r²SCAN run on amorphous InGaZnO₄ with a low mass density of 5.24 g cm⁻³, Ga atom (bonded to 4 O; 3.96 Å from the defect) at interstitial H (charge -1; as a hydroxyl; nearest metals Zn at 2.4 Å, Zn at 2.4 Å, Ga at 2.6 Å, In at 2.9 Å and In at 3.5 Å) (remark: such values missed their lab check; a learned potential made the glass; it may ionize in a larger cell; metals trap two of the electrons, and in HSE06 such forms are almost never as stable as charge +1) finished: quadrupole coupling C_Q of ⁷¹Ga = -13.4 MHz, field-gradient asymmetry η = 0.11